{"compound": "NaLi₂VO₄", "space_group": "I-42m, #121", "method": "PET-MAD-S 1.6 (machine-learned potential)", "bulk modulus [GPa]": 58}
{"compound": "CsCdTlCl₆", "space_group": "P312, #149", "method": "DFT-PBEsol", "bulk modulus [GPa]": 15}
{"compound": "InZnRhO₄", "space_group": "Imma, #74", "method": "MACE-MPA-0 (machine-learned potential)", "bulk modulus [GPa]": 147}
{"compound": "AgCu₂AsTe₄", "space_group": "I-42m, #121", "method": "DFT-HSE06", "bulk modulus [GPa]": 49}
{"compound": "Ag6In", "space_group": "C2/m", "method": "MACE-MPA-0 (machine-learned potential)", "bulk modulus [GPa]": 76}
{"compound": "Pd₇PtIn₄", "space_group": "P-1, #2", "method": "SevenNet-0 (machine-learned potential)", "bulk modulus [GPa]": 136}
{"compound": "Sc4BS3", "space_group": "Cmmm", "method": "PET-MAD-S 1.6 (machine-learned potential)", "bulk modulus [GPa]": 94}
{"compound": "Ca₃Pd₆Sn₂Pb", "space_group": "C2/m, #12", "method": "DFT-r2SCAN", "bulk modulus [GPa]": 49}
{"compound": "HfW₃", "space_group": "P4/mmm, #123", "method": "DFT-HSE06", "bulk modulus [GPa]": 253}
{"compound": "InGaAlAs3", "space_group": "Cm", "method": "PET-OMAD-S+D3(BJ) (machine-learned potential)", "bulk modulus [GPa]": 66}
{"compound": "SrMgTiPt₂", "space_group": "I-4m2, #119", "method": "MACE-MPA-0 (machine-learned potential)", "bulk modulus [GPa]": 72}
{"compound": "Pb₄CGe₃", "space_group": "P-4m2, #115", "method": "HSE12", "bulk modulus [GPa]": 53}
{"compound": "HfNbWC₂", "space_group": "R3m, #160", "method": "DFT-PBEsol", "bulk modulus [GPa]": 256}
{"compound": "Al₃P₂N", "space_group": "I-4m2, #119", "method": "DFT (LDA)", "bulk modulus [GPa]": 111}
{"compound": "BeGeSb₂", "space_group": "I-42d, #122", "method": "DFT-PBEsol", "bulk modulus [GPa]": 58}
{"compound": "Lu₂SbO₂", "space_group": "I4/mmm, #139", "method": "DFT-PBEsol", "bulk modulus [GPa]": 83}